Simulation summary

A neutral vacancy on the O sublattice in tetragonal SrLa2Cu2O7 (I4mm) was studied in r2SCAN, where its ΔM_tot per vacancy equals 0.04 μ_B.
rhombohedral NbSiSe3 (R-3) (scheme: MBD-FI, parts: layers) was studied in HSE06+MBD-FI (on r²SCAN+rVV10's structures), where its HSE06+MBD-FI exfoliation energy equals 17.7 meV Å⁻².
The (120) facet of orthorhombic Cu3MoAsSe3 (Pma2) was studied in r2SCAN (remark: may be polar), where its surface energy σ equals 0.57 J/m^2.
Within r2SCAN, tetragonal NaTa7Nb2C9 (P4/mmm) is found to have a net spin moment of 0.00 Bohr magnetons per atom.
monoclinic PoO(TeO3) (C2/c) was studied in a search for surface states (r²SCAN+rVV10) (remark: may differ on a face or cut of like energy), where its calculated in-gap extent of unoccupied surface states below the bulk CBM equals 0.01 eV, its calculated extent of occupied surface states into the band gap equals 0.01 eV and its calculated energy range of the band gap covered by surface states equals 0.02 eV.
rhombohedral Ca4SnSe2S3 (R-3m) was studied in DD-r²SCANH with spin-orbit coupling, where its energy by which the lowest direct gap exceeds the band gap with the DD-r2SCANH functional equals 0.35 eV.
cubic LiCu3HfTe4 (P-43m) was studied in r2SCAN, where its volume equals 26.0 Å³/atom.
rhombohedral LiAuF6 (R-3) was studied in HSE06, where its calculated min. direct gap equals 4.31 eV and its calculated band gap with SOC equals 4.28 eV.
Within HSE06, dehydroxylated pyrophyllite (Al2Si4O11) (P-1) is found to have a calculated min. direct gap of 6.13 eV.
Within LDA, Pt10Au3Hg2B2 (P31m) is found to have a calculated Eg of 0.00 eV.
Within r²SCAN+U, triclinic Y7HfGeW7O32 (P1) is found to have a formation energy of -2.88 eV/atom.
Within HSE06, orthorhombic KSc3S5 (Pnma) is found to have a calculated min. direct gap of 2.05 eV.
Within r²SCAN+rVV10, orthorhombic Si2BC2P (Cmc21) is found to have a B0 of 203 GPa.
Within r2SCAN, tetragonal TaGeSb (P4/nmm) is found to have a mass density of 10.90 g cm⁻³, a formation energy with respect to competing phases of 16 meV per atom, a cohesive energy of 5.00 eV/atom and a density of states at the Fermi level of 0.29 per eV per atom.
Within DD-RSH-CAM with spin-orbit coupling, trigonal HfSn2S6 (P-31m) is found to have a calculated DD-RSH-CAM Eg(min. direct) − Eg(fundamental) of 0.24 eV.
cubic Pd3Al (Pm-3m) was studied in r2SCAN, where its formation energy equals -0.60 eV/atom.
Within G0W0@r²SCAN (with r²SCAN's spin-orbit coupling added), cubic AsS3 (P4132) is found to have a calculated direct bandgap Eg,dir (G0W0 with SOC) of 4.23 eV and a calculated offset of the smallest direct gap above the band gap in G0W0 with SOC of 0.03 eV.
Within r2SCAN, the (111) facet of cubic Zr3TiO (Pm-3m) is found to have a surface energy σ of 1.87 J/m^2.
CsPt3In5Ga (P-3m1) was studied in r²SCAN+rVV10, where its formation energy equals -0.49 eV/atom.
tetragonal ScTiN2 (P4/mmm) was studied in r2SCAN, where its net spin moment equals 0.00 Bohr magnetons per atom.
Within r2SCAN, EuThSe2 (R-3m) is found to have a mass density of 8.36 g cm⁻³, a formation energy with respect to competing phases of 48 meV per atom, a cohesive energy of 5.27 eV/atom and a density of states at the Fermi level of 0.57 per eV per atom.
trirutile NiTa2O6 was studied in r²SCAN+U, where its formation energy equals -2.79 eV/atom.
Within LDA, the (121) facet of orthorhombic Ni2PtSi6 (Immm) (spin polarization neglected) is found to have a surface energy σ of 1.28 J/m^2.
Within r2SCAN, orthorhombic Sc3C2 (Fddd) is found to have a formation energy of -0.61 eV/atom.